First-principles data

Task: estimate the r2SCAN+rVV10 result for trigonal GeAt2 in P-3m1, no. 164.
Answer: VB1–VB2 splitting 0.69 eV

Task: estimate the r2SCAN result for triclinic RbRhAs2O7 in P-1, no. 2.
Answer: VB1–VB2 splitting 0.07 eV

Task: estimate the r2SCAN+rVV10 result for C5H16Cl2MgO9P2 in P-1.
Answer: VB1–VB2 splitting 0.00 eV

Task: estimate the r2SCAN result for rhombohedral CsBa2IO6 in R-3, no. 148.
Answer: VB1–VB2 splitting 0.15 eV

Q: What does r2SCAN give for orthorhombic K4Mg2PbSn in Amm2, no. 38?
A: The VB1–VB2 splitting is 0.21 eV.

Q: What does r2SCAN+rVV10 give for orthorhombic Sr3GeSe4 in Pmm2, no. 25?
A: The VB1–VB2 splitting is 0.84 eV.

Q: What does r2SCAN+rVV10 give for orthorhombic BaCaCdSb2 in Cmc2_1, no. 36?
A: The VB1–VB2 splitting is 0.02 eV.

Q: What does r2SCAN+rVV10 give for monoclinic CsRb2PaS4 in C2/m, no. 12?
A: The VB1–VB2 splitting is 0.16 eV.

Task: estimate the r2SCAN+rVV10 result for orthorhombic K2LiAgCl4 in Imma, no. 74.
Answer: VB1–VB2 splitting 0.02 eV

Task: estimate the r2SCAN+rVV10 result for monoclinic CsAg2BiS3 in P2_1/c, no. 14.
Answer: VB1–VB2 splitting 0.00 eV

Q: What does r2SCAN+rVV10 give for SnSi2Te6 in C2/c?
A: The VB1–VB2 splitting is 0.18 eV.

Q: What does r2SCAN give for LaAu3Sc4O12 in Im-3?
A: The VB1–VB2 splitting is 0.06 eV.